First-principles data

formula	symmetry	system	method	remark	result
gas-phase reaction [AgEt]2 → 2 AgEt	-	-	CCSD(T)//PBE0-D3(BJ)	not checked against measurements	ΔH_diss at 298 K 73.2 kJ/mol
TiN(001)/m-HfO2(010)/TiN(001) stack with 7.5 extra O atoms per nm²	-	Ti atom (bonded to 5 N at 1.91 to 2.09 Å; 2.1 Å from the defect's centre; 0.4 Å into the electrode from the electrode's outer plane) at an O vacancy (1.6 Å into the monoclinic HfO2(010) from the electrode's outer plane) in a stack	r²SCAN ΔSCF	atoms' shifts narrowly missed their lab check; one small model of the interface; a lower structure may be missing	Ti 2p CLS vs. the same atom with the defect absent -0.46 eV
Ti adatom on a free-standing 1T-ZrS2 monolayer with a nearest-neighbour S divacancy across the layer, one vacancy in the top and one in the bottom face	-	at the top of the penetration barrier	r²SCAN+rVV10	the spin state depends on the k-mesh	Hirshfeld moment on Ti 1.57 μ_B; total magnetisation 2 μ_B
adlayer of NiCp on Ni-terminated δ-Ni2Si(100) (axes b < a < c)	-	periodic surface cell of 1.57 square nanometres	RPBE//rev-vdW-DF2	not checked against measurements; lies above a mixture of thinner and denser layers in rev-vdW-DF2	mean formation energy per adsorbate at 1.9 per nm², against Ni(s), CH4(g) and H2(g) 6.02 eV; mean formation energy per adsorbate at 5.1 per nm², against Ni(s), CH4(g) and H2(g) 7.40 eV
Cl-terminated Si(100)-(2×1) (one Cl per dimer atom)	-	C atom (in CH2O2; bonded to H and 2 O, and to Si of the surface) of reacted HCOOH (inserted into a surface Si-Si bond), coverage 0.85 × 10¹⁴ cm⁻²	PBEsol ΔSCF on r²SCAN+rVV10 geometries	not checked against measurements; other products may be lower	ΔBE(C 1s) vs. C bonded to H and 2 O in HCOOH(g) -3.18 eV
tetragonal tungsten silicide WSi2	I4/mmm	1/2[1-11](110) slip, interplanar spacing at the slip plane 2.29 Å, 2% biaxial compressive strain in the slip plane	RPBE on r²SCAN geometries	not checked against measurements	unstable SFE with out-of-plane relaxation only 2319 mJ/m²
tetragonal (P42/nmc) Hf0.5Zr0.5O2 with Ga on 6.25% of the cation sites and compensating vacancies on 1.56% of the O sites	-	clamped to the polar phase's (111) plane at +2% biaxial strain, in its own lowest orientation, one quasi-random Hf15Zr15Ga2O63 cell	r²SCAN+rVV10	the tetragonal cell is distorted, and is tetragonal only on average	effective coordination number of gallium 4.1; average bond length l_av of Ga 1.898 angstrom; effective coordination number of hafnium 6.0; average bond length l_av of Hf 2.106 angstrom; effective coordination number of zirconium 6.6; average bond length l_av of Zr 2.156 angstrom
tetragonal BaTiO3	P4mm	yttrium substitutional on titanium	HSE	the perfect host is probably unstable at 0 K; not checked against measurements	emission FWHM at 300 K for electron capture in charge state 0 0.61 eV